Calculations on CH3CH2OH on Ru(0001) at an initial Cp coverage of 1.9 nm⁻² (1.59 nm² surface supercell) with r²SCAN+rVV10//rev-vdW-DF2 (remark: the same calculation in rev-vdW-DF2 missed its lab check on clean surfaces) yield an adsorption energy (negative if bound) of -0.85 eV. Calculations on the dissociative attachment process e + BrCN → N + CBr⁻ in the gas phase (parent molecule: cyanogen bromide) with B2GP-PLYP-D3(BJ)//ωB97X-D3(BJ) (remark: not checked against measurements) yield a thermochemical threshold energy at 0 K of 6.60 eV. Calculations on a Zn atom (bonded to 4 O; to 5 O without the defect; 2.50 Å from the defect) at an O vacancy (charge +2; the missing O was bonded to 1 Ga and 3 Zn; nearest metals Zn at 2.0 Å, Zn at 2.5 Å, Zn at 2.7 Å, Ga at 2.8 Å and Ga at 3.1 Å) in amorphous indium gallium zinc oxide with an atomic ratio of In:Ga:Zn = 1:3:6 with DFT-r2SCAN (remark: such values missed their lab check; a learned potential made the glass; includes a lasting rearrangement of the glass) yield a quadrupole coupling C_Q of ⁶⁷Zn of 36.3 MHz and a field-gradient asymmetry η of 0.16. With transition-state theory on HSE06-D3(BJ)//r²SCAN+rVV10, we obtain for the reaction [C4H10N]H* + HfCp(NMe2)3 → [C4H10N]Hf(C5H5)(NMe2)2* + HNMe2 (HfCp(NMe2)3 = (cyclopentadienyl)tris(dimethylamido)hafnium) at a full inhibitor layer of butylamine (bound by BuNH2 → C4H11N*; 1.7 per nm²) on amorphous Si3N4 with 4.3 NH2 and 4.3 NH per nm² (1.16 nm² cell, gas at 10 Pa) (remark: not checked against measurements; a product has no bond to the surface, and might desorb; an unconfirmed saddle; its edge-sharing tetrahedra may be unusually reactive; one patch of a glass that a learned potential made; other bonds change too; the slab has a lower form; with estimated vibrations) a log10 of the net rate per site in s⁻¹, ignoring competing reactions (150 °C) of -2.7, a log10 of the net rate per site in s⁻¹, ignoring competing reactions (250 °C) of -2.9 and a log10 of the net rate per site in s⁻¹, ignoring competing reactions (350 °C) of -2.9. Calculations on an O atom (neighbours Zn at 1.90 Å (which has 4 O), Zn at 1.93 Å (4 O), In at 2.04 Å (4 O); 2.77 Å from the defect) at an O vacancy holding two H (charge 0; as two H on metals; the missing O was bonded to 3 In; nearest metals In at 2.0 Å, In at 2.3 Å, In at 2.8 Å, Zn at 3.5 Å and Zn at 3.6 Å) in amorphous InZnO_x (In/Zn = 1/5) with HSE06 on r²SCAN geometries (remark: such values missed their lab check; a learned potential made the glass) yield a quadrupole coupling C_Q of ¹⁷O of 5.01 MHz and a field-gradient asymmetry η of 0.30. With r²SCAN+rVV10, we obtain for a 180° domain wall on the (010) plane of Pca2_1 ZrO2 (reversed tetragonal pattern, in-register polar layers, locally Pbca, under -3% biaxial strain across the polar axis) (remark: not checked against measurements) a computed band gap (of a single domain, on the supercell's k-mesh) of 4.30 eV, a computed band gap (with the walls, on the supercell's k-mesh) of 4.27 eV, a valence band edge relative to a single domain's of -0.01 eV and a conduction band edge relative to a single domain's of -0.04 eV. With DFT-r2SCAN, we obtain for the asymmetric 27.8° grain boundary (2 -8 7)/(-10 4 1) (Σ13) in bcc Mo (remark: not checked against measurements) a grain boundary energy of 2.17 J/m². Calculations on an H atom (neighbours Ga at 1.62 Å (which has 3 O), In at 2.01 Å (5 O); nearest O at 2.75 and 2.76 Å) at an O vacancy holding one H (charge +1; as H on metal; the missing O was bonded to 1 In and 2 Ga; nearest metals Ga at 1.7 Å, In at 2.2 Å, Ga at 2.4 Å, Ga at 2.7 Å and Ga at 3.5 Å) in amorphous In-Ga oxide (In:Ga = 3:1) with DFT-r2SCAN (remark: such values missed their lab check, which had only other elements; a learned potential made the glass) yield a quadrupole coupling C_Q of ²H of 0.067 MHz and a field-gradient asymmetry η of 0.35. With DFT-PBEsol, we obtain for randomly placed Si atoms on Nb sites in NbSi2 [P6222] (12.2 per 100 lattice sites, or 37% of the Nb sites) (remark: the lattice partly rebuilt itself on relaxing) a density of states at the Fermi level of 0.34 states/(eV atom). Calculations on sphalerite-structure AlN:(Zn,Si) with 8.33 at.% Zn and 8.33 at.% Si relative to all cations (unstressed, disorder represented by a single Al40Zn4Si4N48 quasirandom cell) with DFT-r2SCAN (remark: not checked against measurements) yield an energy relative to the wurtzite phase of 10.8 meV per formula unit. With r²SCAN with half a core hole, we obtain for an O atom (of a hydroxyl; neighbours In at 2.18 Å (which has 5 O), In at 2.20 Å (6 O); H at 0.970 Å; 0.97 Å from the defect) at interstitial H (charge +1; as a hydroxyl; nearest metals In at 2.6 Å, In at 2.6 Å, Ga at 2.8 Å, Zn at 3.4 Å and In at 3.5 Å) in low-density a-InGaZnO4 (ρ = 4.75 g/cm³) (remark: such values missed their lab check; a learned potential made the glass) a shift of the onset of the O K-edge absorption (relative to the same atom without the defect) of 2.77 eV and a shift of the centroid of the O K-edge absorption (relative to the same atom without the defect) of 2.06 eV. With RPBE//rev-vdW-DF2, we obtain for the reaction MoO(OH)Cl2* → MoOCl2* + OH* on Si-terminated Mo5Si3(110) (remark: this method puts whole depositions too far uphill; a bond is so stretched that an adsorbate may be little more than its pieces) a reaction energy (each species adsorbed separately) of 0.03 eV. Calculations on the gas-phase reaction e + SnH(NH2)2 → NH2⁺ + SnH(NH2) + 2e with B2GP-PLYP-D3(BJ)//ωB97X-D3(BJ) (remark: not checked against measurements) yield a thermochemical threshold energy at 0 K of 12.59 eV. Calculations on the band of the torsion of NH2 bonded to Ga (the 3rd highest in wavenumber of 4 such; 3 modes per cell) on GaN(0001), with NH2 on three in four of the top Ga atoms and NH3 on the rest (1.0 nm² cell) with r²SCAN+rVV10 (remark: the slab has an unscreened polarization field) yield a harmonic wavenumber (intensity-weighted mean) of 445 cm-1 and a harmonic wavenumber with D in place of H of 334 cm-1. With RPBE ΔSCF on r²SCAN+rVV10 geometries, we obtain for an O atom (bonded to C; one of 3 alike) of gaseous tricarbonyl(1,3-cyclohexadiene)ruthenium (Ru(chd)(CO)3) (gas phase, single molecule) (remark: its lab check passed, but lacked some of these elements) a core-level O 1s binding energy (from the vacuum level, calibrated to one measured line) of 539.00 eV and a core-level O 1s binding-energy shift (relative to O bonded to 2 H in gaseous H2O) of -0.90 eV. With CCSD(T)//ωB97X-D3(BJ), we obtain for dissociative ionization of gas-phase PtOBr by electron impact to give PtBr⁺ + O + 2e⁻ (remark: not checked against measurements; some of this molecule's thresholds have a large triples correction; a ground state's spin is unsure) a thermochemical threshold energy at 0 K of 13.30 eV. With scalar-relativistic MP2, we obtain for a pair of neutral P and Sr atoms in vacuum (collision: head-on, energy: CM frame, electronic state: lowest found) (remark: not checked against measurements) a distance of closest approach (at 1 eV) of 2.083 Å, a distance of closest approach (at 3 eV) of 1.905 Å, a distance of closest approach (at 10 eV) of 1.627 Å, a distance of closest approach (at 30 eV) of 1.342 Å, a distance of closest approach (at 100 eV) of 1.048 Å and a distance of closest approach (at 300 eV) of 0.768 Å. Calculations on an adlayer of CH3C on Al/Sc-terminated Al3Sc(111) (1.16 nm² cell) with optB88-vdW//rev-vdW-DF2 (remark: not checked against measurements; the surface itself rearranges; lies above a mixture of thinner and denser layers in rev-vdW-DF2) yield a mean formation energy per adsorbate (7.7 per nm², against CH4(g) and H2(g)) of 1.96 eV. With DFT-r2SCAN, we obtain for a Ga atom (bonded to 4 O; 2.94 Å from the defect) at interstitial H (charge -1; as a hydroxyl; nearest metals Ga at 2.4 Å, In at 2.6 Å, In at 2.7 Å, Ga at 2.8 Å and Ga at 2.9 Å) in amorphous InGaO_x (In/Ga = 1/1) (remark: not checked against measurements; a learned potential made the glass; the structure isn't a minimum in HSE06; metals trap two of the electrons, and in HSE06 such forms are almost never as stable as charge +1; includes a lasting rearrangement of the glass; without the cell's charged background, about 0.2 eV higher per unit of positive charge; with the core hole its sign may differ) an initial-state Ga 1s binding-energy shift (relative to its element's mean in the defect-free film) of 0.13 eV and an initial-state Ga 1s binding-energy shift (relative to the same atom without the defect) of -0.20 eV. Calculations on an O atom (bonded to 2 In and 1 Ga; 3.36 Å from the defect) at interstitial H (charge -1; as a hydroxyl; nearest metals Ga at 2.5 Å, In at 2.5 Å, Ga at 2.5 Å, Ga at 2.8 Å and In at 2.9 Å) in amorphous InGaO_x (In/Ga = 1/5) with HSE06 on r²SCAN geometries (remark: such values missed their lab check; a learned potential made the glass; metals trap two of the electrons, and in HSE06 such forms are almost never as stable as charge +1) yield a quadrupole coupling C_Q of ¹⁷O of 5.27 MHz. With LAK + a wind-force scattering model, we obtain for the jump of one matrix copper atom into an adjacent vacant copper site in intermetallic CuAl [#12] (Cu(2a) → Cu(4i) jump, d = 2.54 Å, fractional displacement (0.11, 0, -0.23), 4i site with nearest neighbor Al at 2.49 Å, β = 125°) (remark: the same calculation in r2SCAN missed its lab check) an electron-wind coefficient K, the wind's effective charge times the resistivity (negative if pushed along the electron flow) (current along the jump) of -106 μΩ cm. Calculations on the [IrCl4(H2O)2]⁻ anion in water (oct., spin mult. 1) with ωB97M-V/SMD//B3LYP-D4 with no outer waters yield a HOMO energy of -8.541 eV, a LUMO energy (may be a diffuse state) of 0.638 eV, a continuum solvation energy of -268.0 kJ/mol and a dipole moment (about the center of mass) of 10.13 D. With r²SCAN-D4//ωB97X-D3(BJ), we obtain for the gas-phase reaction Al(CH3CH(CH3)O)(CH3)2 + Si(OH)(NH2)3 → Al(CH3CH(CH3)O)(OSi(NH2)3)(CH3) + CH4 (second reactant: a molecular model of a silanol on nitride; surface modeled: silicon nitride) (remark: not checked against measurements) an activation enthalpy at 298 K (from separated reactants, singlet path) of -49.5 kJ/mol. With harmonic transition-state theory on RPBE//rev-vdW-DF2, we obtain for the elementary step SiHN(C(CH3)(NCH3))(CH3)* → SiN(C(CH3)(NCH3))(CH3)* + H* on NiSi(111) with mixed Ni/Si termination (remark: the surface itself rearranges) a log10 of the backward rate constant in s⁻¹ (300 °C, per site at unit coverages) of 1.7. Calculations on the point defect Sb_{B} in cubic boron nitride (charge q = 0, n_def = 1×10²⁰ cm⁻³) with r²SCAN + T-matrix and Boltzmann transport (remark: this method missed its lab check) yield a lattice thermal conductivity at 300 K (free paths limited by boundaries to 20 nm) of 47.8 W/(m K), a lattice thermal conductivity at 300 K (free paths limited by boundaries to 100 nm) of 94.9 W/(m K) and a lattice thermal conductivity at 300 K (free paths limited by boundaries to 1000 nm) of 136 W/(m K). With rev-vdW-DF2, we obtain for the reaction AlF* → Al* + F* on Al/Co-terminated CoAl(110) (remark: this method missed its lab check) an activation barrier from the adsorbed reactant of 1.45 eV and an energy of the transition state relative to the gas-phase reactant of -1.39 eV. Calculations on the gas-phase dissociation GeH2(OH2)⁺ → GeH(OH2) + H⁺ with ωB97M-V//ωB97X-D3(BJ) (remark: not checked against measurements) yield a dissociation energy at 0 K of 8.71 eV. With DFT-PBEsol, we obtain for nickel monoaluminide (NiAl) [#221] (compression ∥ [111], all other σij = 0) (remark: past the first instability in r2SCAN) a true compressive stress (at 12% compressive strain) of 65.8 GPa, a true compressive stress (at 14% compressive strain) of 84.6 GPa, a true compressive stress (at 16% compressive strain) of 106.2 GPa, a true compressive stress (at 18% compressive strain) of 131.1 GPa, a true compressive stress (at 20% compressive strain) of 159.9 GPa and a true compressive stress (at 22% compressive strain) of 193.3 GPa. Calculations on the gas-phase reaction Hf(GeH3)Cl3 → HfCl3 + GeH3 with PBE0-D3(BJ) yield a Hf-Ge distance to the leaving ligand in the reactant of 2.717 Å, a total Wiberg-Mayer bond order to the leaving ligand of 0.90, a relaxed force constant of the bond that breaks of 120 N/m, a Bader charge on the leaving ligand in the reactant of -0.38 e and an electronic dissociation energy to unrelaxed fragments of 272 kJ/mol. With ωB97M-V/C-PCM//B3LYP-D4, we obtain for the aqueous cleavage of the Si-O bond of SiH(SiH3)2-OH (a cluster model of silicon) by HF (3 further explicit waters, etchant at 1 mol/L, associative path) (remark: this method missed its lab check) a Gibbs energy barrier at 25 °C (largest rise from the reactants or any minimum reached first) of 67.8 kJ/mol and a log10 of the Eyring rate per bond in s⁻¹ (25 °C, 1 mol/L of etchant) of 0.9. With PBE0-D3(BJ)//ωB97X-D3(BJ), we obtain for the gas-phase electron-impact dissociative ionization CoF(CO) + e⁻ → F⁺ + Co(CO) + 2e⁻ (remark: not checked against measurements) a thermochemical threshold energy at 0 K of 22.92 eV. With r²SCAN+rVV10, we obtain for the band of the symmetric C-H stretch of CH3 bonded to N (3 modes per cell) at the reacting site after the step O-H* + Hf(NEtMe)4 → O-Hf(NEtMe)3* + HNEtMe on OH/H-terminated Si(100)-(2×1) (one of each per dimer, all OH on the same side of the dimer row) (1.2 nm² supercell) (remark: the product may have lower forms) a mean length of the stretching bonds of 1.100 Å and a Cartesian force constant between the bond's two atoms (along the bond) of 27.6 eV/Å².